ZnO(0001) (wurtzite, hydroxylated, bridging OH 5.6/nm²), reaction OH* + aniline → NHPh* + H2O, simulation cell cross-section 1.08 nm² by r²SCAN+rVV10 (remark: the polar slab has an unscreened field) → length of the new Zn-N bond in the product 2.00 Å
GaN (10-10) surface, otherwise clean, reaction Zn(C2H5)2(g) + NH2* → NH(ZnC2H5)* + C2H6(g) (exchange with a surface group; the two bonds swap partners) at a surface Ga atom, neighbouring N site occupied by H, cell area 1.32 nm² by r²SCAN+rVV10 → length of the new Zn-N bond in the product 1.86 Å